crystal & system & method & remark & result \\
\hline
Nb substituted at the W position in non-crystalline WSi$_{2}$ & sample mean, one value per site & PBEsol on r2SCAN geometries & not checked against measurements; a learned potential made the glass; sites were chosen for an easy hop of the host's atom & solute–vacancy binding energy for an adjacent W vacancy (positive = attraction) -0.08 eV; energy barrier for hopping into an adjacent W vacancy 1.69 eV; ΔE$_{a}$ vs W self-diffusion, vacancy hop (barrier difference − binding) -0.58 eV \\
Au substituted at the W position in non-crystalline W$_{39}$Si$_{23}$N$_{38}$ & sample mean, one value per site & PBEsol on r2SCAN geometries & not checked against measurements; a learned potential made the glass; only 1 site gave a value; sites were chosen for an easy hop of the host's atom & solute–vacancy binding energy for an adjacent W vacancy (positive = attraction) 1.25 eV; ΔE$_{a}$ vs W self-diffusion, vacancy hop (barrier difference − binding) -1.45 eV \\
Re substituted at the W position in non-crystalline W$_{4}$N & sample mean, one value per site & DFT-r2SCAN & not checked against measurements; a learned potential made the glass; some hops differ from the host atom's; sites were chosen for an easy hop of the host's atom & solute–vacancy binding energy for an adjacent W vacancy (positive = attraction) -0.04 eV; ΔE$_{a}$ vs W self-diffusion, vacancy hop (barrier difference − binding) 0.32 eV \\
Ge on W's site in amorphous W2N & mean over sites & PBEsol on r2SCAN geometries & not checked against measurements; a learned potential made the glass; sites were chosen for an easy hop of the host's atom & solute–vacancy binding energy for an adjacent W vacancy (positive = attraction) 0.06 eV \\